Calculated properties

compound  symmetry  system  theory  result
RuMnLaSi<sub>2</sub>  #119  +3% [100] uniaxial strain  DFT-PBEsol  lattice parameter c 10.23 Å; mass per unit volume 6.756 g/cc; average nearest-neighbour interatomic distance 2.545 Å; shortest Si nearest-neighbour distance 2.383 Å; d<sub>max</sub> from Si to its first coordination shell 2.623 Å; average lateral strain -1.016 %
CdI2-type SnSe<sub>2</sub>  -  -1% [1-100] uniaxial strain  PBE+D3(BJ)  average lateral strain 0.324 %